DFT results

crystal  case  functional  remark  effective coordination number of O  average bond length l_av of O [Å]
polar orthorhombic (Pca21) HfO2 with La on 6.25% of the cation sites and Nb on 6.25% of the cation sites  clamped to the polar phase's (001) plane at -2% biaxial strain, in its own lowest orientation, one quasi-random Hf28La2Nb2O64 cell  r²SCAN+rVV10  -  3.3  2.128
Ti-doped m-Hf0.25Zr0.75O2 (P21/c), 3.12 cat% Ti  stress-free, one quasi-random Zr24Hf7TiO64 cell  r²SCAN+rVV10  -  3.4  2.134
antipolar orthorhombic (Pbca) HfO2 co-doped with 3.12 cat.% Ca and 6.25 cat.% Nb  stress-free, one quasi-random Hf29Nb2CaO64 cell  r²SCAN+rVV10  -  3.4  2.126
polar orthorhombic (Pca21) HfO2 with Si on 6.25% of the cation sites and Sn on 6.25% of the cation sites  stress-free, one quasi-random Hf28Si2Sn2O64 cell  r²SCAN+rVV10  the polar phase is strongly distorted  3.0  2.066